Q: What does HSE06 give for the (11-20) face of trigonal InZnMoF6 (#149) (thickness t = 11.0 Å)?
A: The surface energy is 0.45 J/m².

Task: estimate the r2SCAN result for the Pb_{Li} defect (3-fold site) in rhombohedral TiLi2TeO6 (#146) (1/8 substitution).
Answer: substitution energy 4.64 eV

Task: estimate the PET-MAD-S 1.6 (machine-learned potential) result for Ge4Sn5SiC6 (Cm).
Answer: bulk modulus 111 GPa

Task: estimate the r2SCAN result for the (100) surface of YPt5Al2 (I4/mmm) (6.1 Å film).
Answer: mean distance to the nearest neighbour 2.603 Å, distance between the film's outermost nuclei 4.356 Å and shortest distance between two atoms 2.468 Å